Simulation summary

Formula & Case & Method & Remark & Nuclear quadrupole coupling constant C_Q of ⁶⁷Zn [MHz] \\
\hline
low-density amorphous InGaZnO₄ (4.75 g/cm³) & Zn atom (bonded to 4 O at 1.90 to 2.22 Å), pristine, quenched model 5 & LAK on r2SCAN geometries & such values missed their lab check; a learned potential made the glass; the sign means little, as η is near 1 & 23.0 \\